Computed values

Au4Al (space group Cmmm), (010) slab, 19.5 Å film | r2SCAN+SOC | work function: 5.0 eV
Y2PdCuAl4 (space group Amm2), (010) slab, 10.6 Å film | optPBE-vdW | work function: 4.1 eV
PtZn3 (space group I4/mmm), (100) surface, 9.3 Å film | DFT-HSE06 (remark: doubtful) | work function: 4.4 eV
Hf2ZnSi, (010) surface slab, about 9 Å thick (on the ordered crystal's own axes), with Ga for the outermost Zn | DFT-r2SCAN | work function: 4.1 eV
Hf2Ni4ZnGa (space group P-3m1), (10-10) slab, 10.5 Å film | r2SCAN+rVV10 | work function: 3.9 eV
ZrCd3 (space group Pm-3m), (111) slab, 10.0 Å film | TM | work function: 4.0 eV
Pt8PdAl2 (space group C2/m), (100) slab, 13.3 Å film | HISS | work function: 4.9 eV
Ti4Mo3, (10-11) film, about 11 Å thick ({433} on the underlying cubic axes), with Ta for the outermost Ti | DFT (LDA) | work function: 3.3 eV
Hf4TaN4 (space group I4/m), (100) slab, 14.0 Å film | DFT-PBEsol | work function: 2.8 eV
EuCrO3, (001) film, about 8 Å thick, with S for the outermost O | DFT-r2SCAN | work function: 6.2 eV
PdAuSnBi (space group P3m1), (11-20) slab, 6.4 Å film | DFT-PBEsol | work function: 4.4 eV
CsMo3Te3 (space group P6_3/m), (0001) slab, 11.4 Å film | MS-PBEl | work function: 4.1 eV
HfZrTa2Si2 (space group I4mm), (100) slab, 3.8 Å film | rev-vdW-DF2 | work function: 4.1 eV
TaPd3 (space group Pmmn), (100) slab, 11.3 Å film | rMS-RPBEl | work function: 4.6 eV
Nb4W3 (space group R-3m), (0001) surface, 6.5 Å film | WC | work function: 3.7 eV
ScZrZn2, (010) surface slab, about 14 Å thick ({110} on the underlying cubic axes) | SOGGA | work function: 4.0 eV
Ce2Pd2Pb (space group P4/mbm), (100) slab, 7.8 Å film | DFT-r2SCAN | work function: 2.8 eV
CaIrB (space group C2/m), (100) slab, 10.4 Å film | r2SCAN+SOC | work function: 4.1 eV
IrSnS4 (space group C2/m), 2D sheet, 4 layers | HSE06+D3(BJ) | work function: 6.8 eV
Cu3In (space group P6_3/mmc), (0001) slab, 10.7 Å film | PBEsol+D3(BJ) | work function: 4.7 eV
SrAu2AgZn2 (space group P-3m1), (11-20) surface, 4.5 Å film | DFT-HSE06 (remark: doubtful) | work function: 3.7 eV
Se, (001) surface slab, about 11 Å thick, with Te for the outermost Se | HSE12s (remark: doubtful: the cells may differ in a second way, such as a distortion that only some of them made, so their differences needn't come from the stated change) | work function: 5.4 eV
Sc4CoPd2Zn (space group R-3m), (10-10) surface, 6.6 Å film | mBEEF | work function: 3.4 eV
Sc4RhGa3, (110) film, about 9 Å thick, with In for the outermost Ga | HSE12s | work function: 4.2 eV